First-principles data

crystal & symmetry & system & method & result \\
\hline
Y2Co3 & Cmce & no spin & r²SCAN+rVV10 & mass per unit volume 7.04 g/cm3; atomisation energy per atom 4.66 eV per atom; electronic density of states at the Fermi level N(EF) 1.263 per eV per atom \\
Ga2 Si1 Te1 & I-42d, No. 122 & carriers: electrons & PBEsol, with the gap widened to HSE06's & electronic dielectric constant with a scissor shift to the HSE06 band gap 12.1; static dielectric constant with the band gap corrected to the HSE06 value 14.1 \\
YAl3N4 & Cm & - & evGW0 from r²SCAN & minimum direct band gap (evGW0) 4.84 eV \\
Ca1 O8 P2 Zn2 & P-1, No. 2 & temperature: 50, grain: 3 & Boltzmann equation in r²SCAN & isotropic average of the lattice thermal conductivity tensor at 50 K (Boltzmann transport, r2SCAN meta-GGA) 29.67 W/mK; 50 K lattice thermal conductivity (LTC) in the lowest-κ direction from r2SCAN Boltzmann transport calculations 22.64 W/mK; κL anisotropy (max/min) at 50 K from the r²SCAN phonon BTE 1.66; mean relative phonon linewidth at 50 K (BTE, r2SCAN) 0.19 %; fractional contribution of intermode tunnelling to κph at T = 50 K from the phonon Boltzmann equation in r2SCAN 0.06 %; isotropically averaged lattice contribution to the thermal conductivity at 50 K for a crystallite size of 3 nm (Boltzmann equation, r2SCAN functional) 0.409 W/mK \\
Cr1 Ni1 O4 & Cmcm, No. 63 & - & r²SCAN & mass per unit volume 4.27 g/cm3; energy relative to the most stable decomposition products -91 meV atom⁻¹; atomisation energy per atom 4.90 eV per atom \\
Ga2S3 & R-3c & temperature: 300, mass of: Ga, mass: 114.8 & Boltzmann equation in r²SCAN, with Ga's mass set to 114.8 & wave-like tunneling fraction of the lattice thermal conductivity at 300 K from the Boltzmann transport equation in r2SCAN with the mass of one element altered 11.76 %; relative weight of four-phonon processes in the scattering of heat-conducting phonons at 300 K after changing the mass of one atomic species (r2SCAN Boltzmann transport) 12.3 %; phonon MFP at 50% κL accumulation at 300 K from the r2SCAN BTE with the atomic mass of one element modified 21.6 nm; κL along a at 300 K (BTE, r2SCAN, one element's mass modified) 2.18 W/mK; κL along b at 300 K (r2SCAN, phonon BTE, modified mass for one element) 2.18 W/mK; κph ∥ c (300 K, phonon BTE, DFT-r2SCAN, modified mass for one element) 3.36 W/mK \\
Cl8 Fe2 Zn1 & C2/m, No. 12 & - & r²SCAN+U+rVV10 & elastic shear modulus 12 GPa; Young's modulus (Y) 31 GPa \\
Au2 V3(001) & I4/mmm, No. 139 & - & r²SCAN & surface formation energy 1.20 J m-2 \\